Compound & Space group & Theory & Result & lab value \\
\hline
Na₂FeO₃ & P-1, No. 2 & r2SCAN+U & conduction-band effective mass at 19° from [01−1] 4.2 m0; conduction-band effective mass at 5° from [101] 7.6 m0; conduction-band effective mass at 16° from [1−1−1] 20 m0 & - \\
Li₂PbHfF₈ & I-4, No. 82 & r2SCAN meta-GGA & in-plane (ab) electron effective mass 2.8 m0; me*[001] 6.2 m0 & - \\
InF₂ & C2/m, No. 12 & r2SCAN meta-GGA & conduction-band effective mass at 16° from [101] 0.45 m0; me* along b 0.62 m0; conduction-band effective mass at 15° from [10−1] 0.75 m0 & - \\
AuSe6Br2 & P-1 & r2SCAN+rVV10 & conduction-band effective mass at 15° from [10−1] 1.6 m0; me* at 20° from the (010) plane normal 2.9 m0; effective electron mass at 20° to the a direction 8.9 m0 & - \\
K3Al2(PO4)3 & Pna21 & r2SCAN meta-GGA & me*[001] 0.54 m0; me* along b 0.55 m0; electron effective mass along a 0.56 m0 & - \\
Fr₂KNbTe₄ & I-42m, No. 121 & r2SCAN+rVV10 & in-plane (ab) electron effective mass 0.87 m0; me*[001] 1.0 m0 & - \\
NaCa2YBr8 & P2/m & r2SCAN+rVV10 & conduction-band effective mass at 20° from [10−1] 2.0 m0; me* along b 3.3 m0; conduction-band effective mass at 23° from [101] 7.3 m0 & - \\
wurtzite GaAs & P63mc & r2SCAN meta-GGA & in-plane (ab) electron effective mass 0.068 m0; me*[001] 0.059 m0 & GaAs (F-43m): electron mass = 0.067 m_e (bulk); GaAs (phase not stated): electron mass = 0.066 m_e (smallest effective mass) \\
Ba3AgSbO6 & R-3c & r2SCAN meta-GGA & in-plane (ab) electron effective mass 0.47 m0; me*[001] 0.32 m0 & - \\
MgZn₄Te₅ & P3m1, No. 156 & r2SCAN+rVV10 & in-plane (ab) electron effective mass 0.14 m0; me*[001] 0.18 m0 & - \\
K₂GeCl₄F₂ & C2/m, No. 12 & r2SCAN meta-GGA & me* along b 0.60 m0; me* at 2° from c 0.70 m0; electron eff. mass (2° off the (100) normal) 1.5 m0 & - \\
Ba₆RhN₂Cl₃ & C2/m, No. 12 & r2SCAN+rVV10 & conduction-band effective mass at 4° from [101] 1.1 m0; conduction-band effective mass at 2° from [10−1] 2.2 m0; me* along b 4.9 m0 & - \\
TbCuB5O10 & Ibam & r2SCAN meta-GGA & me* along b 31 m0; me*[001] 45 m0 & - \\
MnIn₆Cl₈ & R-3, No. 148 & r2SCAN+U+rVV10 & in-plane (ab) electron effective mass 1.9 m0; me*[001] 1.2 m0 & - \\
defect chalcopyrite CdIn2Se4 & I-4 & r2SCAN+rVV10 & in-plane (ab) electron effective mass 0.14 m0; me*[001] 0.18 m0 & CdIn2Se4 (phase not stated): electron mass = 0.15 m_e (approximate, thermoelectric power), electron mass = 0.15 m_e (approximate, nearly independent of composition across the CdIn2Se4-CdIn2Te4 alloys, thermoelectric power) \\
Rb₆OSe₂ & P-3m1, No. 164 & r2SCAN+rVV10 & in-plane (ab) electron effective mass 0.34 m0; me*[001] 0.32 m0 & - \\
Os₂As₃P & Pm, No. 6 & r2SCAN meta-GGA & electron eff. mass (9° off the (100) normal) 0.58 m0; me* along b 0.73 m0; me* at 9° from c 1.7 m0 & - \\
Na₂RhF₈ & C2/m, No. 12 & r2SCAN meta-GGA & electron eff. mass (10° off the (100) normal) 30 m0; me* along b 45 m0 & - \\
Ca₂VN₃ & Cmce, No. 64 & r2SCAN meta-GGA & electron effective mass along a 0.41 m0; me*[001] 1.3 m0; me* along b 4.5 m0 & - \\
MgCrF₅ & P2₁2₁2₁, No. 19 & r2SCAN+U & me*[001] 6.9 m0; electron effective mass along a 7.9 m0; me* along b 29 m0 & - \\
SrGa2O4 & P21/c & r2SCAN meta-GGA & me* along b 0.37 m0; effective mass of electrons along the ab-plane normal 0.37 m0; electron effective mass along a 0.40 m0 & - \\
BaPuCl₆ & R-3, No. 148 & r2SCAN+rVV10 & me*[001] 23 m0 & - \\
Cs2AgCl3 & Pnma & r2SCAN+rVV10 & me* along b 0.38 m0; me*[001] 0.52 m0; electron effective mass along a 0.56 m0 & - \\
In₂Se₅ & I4/m, No. 87 & r2SCAN+rVV10 & in-plane (ab) electron effective mass 0.21 m0; me*[001] 0.25 m0 & - \\